Within r²SCAN, InFe3O6 (space group Pc, no. 7) is found to have a volume per atom of 10.7 Å³/atom. Within r²SCAN, Cu2MnCr2WSr3 (space group P-3m1, no. 164) is found to have a volume per atom of 26.5 Å³/atom. Y2HfSi (space group P4/nmm) was studied in r²SCAN, where its formation energy per atom equals -0.47 eV atom⁻¹. Within r2SCAN+U, MoHf2O6 (space group P-1, no. 2) is found to have a density ρ of 9.06 g/cm^3 and a ΔE vs. competing phases of 76 meV/atom.